(101) face of alpha-cristobalite SiO₂ carrying 4.9 hydroxyls per square nanometre as single silanols, C atom (in C3H10N, which has no bond to the surface; bonded to 3 H and C) of reacted HNEtMe (turned into C3H10N (with H from the slab, with no bond to the surface)), adsorbed at a surface density of 0.61 × 10¹⁴ per cm² by r²SCAN+rVV10 (remark: other products may be lower) → internuclear distance of the carbon-hydrogen bond 1.09 Å, length of the C–C bond 1.51 Å, height along the surface normal, measured from the adsorbate-free slab's topmost heavy atom 1.9 Å